Simulation summary

formula; system; method; ⟨d(Al-Al)⟩ to the surface before the kick [Å]; pre-kick Br-Al surface-attachment bond length [Å]; Al-Br interatomic distance within the group, before the kick [Å]; pre-recoil total Bader charge of the fragment [e]; pre-kick Bader charge of the kicked Al [e]; average QTAIM charge of the Al atoms directly bonded to it before the impulse [e]
initially bare Al(111), then modified (added Br: 4.8 per nm²); recoil ejection of AlBr from the surface, kick along the outward normal to the group AlBr as a whole with ligands that it shared with its neighbours, which has 7 Al-Al and 1 Br-Al bonds to the surface and whose Al lies 3.38 Å below the highest atom, 0.83 nm² cell at 0 K; r²SCAN; 2.82; 2.49; 2.54; -0.41; 0.42; 0.08